First-principles data

1. SnGe5Si8 (R3m): HISS density of states N(E) averaged over approximately E_F ± 0.4 eV 0.033 states/eV per atom
2. tetragonal AlPt3 (P4/mbm), Si on the Pt site (site 3 of 3), 1 in every 24 substituted: HSE12s density of states N(E) averaged over approximately E_F ± 0.4 eV 0.327 states/eV per atom
3. NiSe2O5 (C2/c), neutral O vacancy (site 1 of 3), 32-atom supercell: TASK net μ_spin per cell 0.004 μB, maximum local spin moment 1.736 μB
4. Pt5Ta(010) surface (Cmmm), 11.8 Å thin film: EAM (force field) surface energy γ 1.88 J/m²
5. Sb2AsSe2 (C2/m): r2SCAN+D3(BJ) enthalpy of formation -0.20 eV per atom
6. Pd4Cu3In2 (C2/m): PBEsol density of states N(E) averaged over approximately E_F ± 0.4 eV 0.371 states/eV per atom, arithmetic mean of the Voigt and Reuss shear moduli 41.57 GPa, E_Hill 114.8 GPa, max. Γ phonon freq. (computed cell) 208.9 cm-1, Poisson's ratio (Hill) 0.380, longitudinal wave speed c_L in a polycrystal 4.494 km s⁻¹
7. β-TaNO (P21/c), As substituting for N, 1 in 16: HSE06 lattice parameter along the a axis 5.012 angstrom, b 5.073 angstrom, lattice parameter c 5.237 angstrom, mean distance between the dopant and its 4 nearest neighbours 2.428 angstrom, volume change per atom 3.150 %
8. SnGe3S2Se2 (R3m): r2SCAN (remark: doubtful: the gap is so narrow that the bands may be inverted) conduction-band effective mass 0.12 mₑ
9. AlCrTi4C2(11-20) surface (P-6m2), 7.5 Å thin film: PBEsol surface energy γ 2.36 J/m²
10. Hg2Cd2MgS5 (I-4m2): HSE06 enthalpy of formation -0.72 eV per atom
11. MgGeN2(110) surface (I-42d), 6.6 Å thin film: HSE06 conduction band minimum below the vacuum level 3.05 eV
12. Ti2AlKO6(110) surface (C2/c), 13.5 Å thin film: HSE06 conduction band minimum below the vacuum level 1.35 eV
13. Sn4NiPd(101) surface (P4/mmm), 3.7 Å thin film: PBEsol surface energy γ 0.73 J/m²
14. Ga2Rh2Ge (P-3m1): r2SCAN density of states N(E) averaged over approximately E_F ± 0.4 eV 0.481 states/eV per atom
15. GaSF (P3m1), sheet, 2 layers: r2SCAN calculated minimum direct energy gap 0.731 eV
16. ScRhCoIn (F-43m), (110) surface, 11.0 Å film: r2SCAN+rVV10 surface energy γ 1.99 J/m²
17. NbSe2 (P63/mmc), Si substituting for Se (site 2 of 2), 1 in 32: r2SCAN+D3(BJ) density of states N(E) averaged over approximately E_F ± 0.4 eV 0.546 states/eV per atom
18. ScGeTe3, I substituting for Te (next to 3 Ge and 3 Sc) in a sheet, 1 in 12: r2SCAN+SOC (remark: doubtful: it includes the strain energy of another functional's geometry) substitution energy E_sub -0.80 eV
19. HgCaSrP2(110) surface (Cmc21), 12.3 Å thin film: sX-LDA valence band maximum below the vacuum level 3.41 eV
20. Ag3AsS4(100) surface (Pmn21), 11.6 Å thin film: HSE06 conduction band minimum below the vacuum level 4.09 eV
21. In7N2P2Sb3 (R3m): r2SCAN lattice parameter along the a axis 4.174 angstrom, lattice parameter c 73.17 angstrom
22. PH4Br (P4/nmm), neutral H interstitial, 48-atom cell, from the pure elements: HSE06+D3(BJ) (remark: doubtful: it includes the strain energy of another functional's geometry) defect formation enthalpy ΔH_f 2.45 eV
23. SnWS2Se2 (Cm), free-standing 2D crystal, layer count 3: HSE06 (remark: doubtful) work function φ 5.98 eV
24. TiZrMg2O6 (R3): SevenNet-0+D3(BJ) (machine-learned potential) bulk modulus K 165 GPa
25. Ca3Au2Ga7 (C2/m), Y substituting for Ca (16-fold site), 1 in 9: HSE06 substitution energy E_sub -0.68 eV
26. Zr2Ge (I4/mcm): r2SCAN enthalpy of formation -0.81 eV per atom
27. Ca2OsInO6 (P21/c), neutral O vacancy (next to 1 Ca, 1 In and 1 Os), 40-atom cell: r2SCAN (remark: not the ground state) calculated width of the largest electronic gap close to E_F 0.992 eV, calculated energy gap between occupied and unoccupied states 0.992 eV
28. CrMnO4 (Cmcm), Sc substituting for Cr, 1 in 6: PBEsol+DMFT (remark: not the ground state) largest paramagnetic-state d-shell local moment at long times 4.482 μB, largest instantaneous d-shell magnetic moment 4.545 μB
29. Ti2CaSrF12 (R-3m): r2SCAN+D3(BJ)-ATM max. Γ phonon freq. (computed cell) 645.0 cm-1
30. Mg4Pd9AuP4 (Cm), close pair: r2SCAN (remark: doubtful) pair interaction energy (negative = attractive) 0.763 eV
31. InZn2Mg3, (110)-cut slab, film thickness ~9 Å, plane indexed on the ordered lattice, Ca replacing the outermost Mg atoms: PBEsol work function φ 3.13 eV
32. Rb2SbSnH (P21/m): r2SCAN conduction-band effective mass 0.19 mₑ